DFT results

Task: estimate the r²SCAN result for antimony at the Σ3 (110) twist boundary in body-centered cubic molybdenum (substituting for Mo 1.2 Å from the boundary plane, one solute atom per 0.84 nm²) (remark: this method missed its lab check).
Answer: segregation energy ΔE_seg from a bulk Mo substitutional site (negative if bound) -0.20 eV